Computed values

| Compound | Space group | Method | Remark | E_mix (ref. Ca3GaO and Ba3GaO, both Pm-3m) [meV atom⁻¹] |
|---|---|---|---|---|
| BaCa5Ga2O2 | I4/mmm | AM05 | doubtful: the cell and its end members may not have kept one structure | 26.87 |